When AlInGaB3N3P3 in P3 is calculated with HSEsol (remark: doubtful: it includes the strain energy of another functional's geometry), the energy of mixing from Al2GaB3N3P3 and In2GaB3N3P3 in the P31m structure is -8.828 meV/atom.